{"compound": "α-cristobalite SiO2(101) surface with 4.9 single silanol groups per nm²", "system": "C atom (in C7H19HfN2O; bonded to 3 H and O) of the adsorbed product of the step O-Hf(NEtMe)3* + MeOH → O-Hf(NEtMe)2(OMe)* + HNEtMe (earlier: Hf(NEtMe)4 binds at O-H and loses NEtMe as HNEtMe), surface coverage 0.61 nm⁻²", "method": "r2SCAN ΔSCF on r2SCAN+rVV10 geometries", "remark": "not checked against measurements; the product may have lower forms", "binding-energy shift of the C 1s XPS peak relative to C attached to 3 H and one O in gaseous methyl alcohol [eV]": -0.87, "initial-state part of the C 1s shift (relative to C bonded to 3 H and O in gaseous MeOH) [eV]": 0.41, "final-state (screening) part of the C 1s shift (relative to C bonded to 3 H and O in gaseous MeOH) [eV]": -1.28}